DFT results

At the r²SCAN level, CoPdCu3Zn3 (space group R3m, #160) shows a shear modulus G of 37 GPa and an E of 102 GPa.